Simulation summary

RPBE on rescaled r2SCAN geometries predicts that (001) cleavage through a layer of substitutional Ge on Si sites in Mo1 Si2 (#139) (C11b structure, 2.44 Ge per nm² or 1 per 4 primitive cells of the plane, charge-neutral cell, cleaved between atomic planes 1.33 Å apart, Si-terminated on both sides) (remark: not checked against measurements) has a change in the rigid work of separation per Ge atom (from the pure crystal's) of -0.80 eV, a peak traction (in rigid separation, estimated at r2SCAN's peak opening) of 30.3 GPa and a relative change in the peak traction (from the pure crystal's, estimated at r2SCAN's peak opening) of -5.9 %.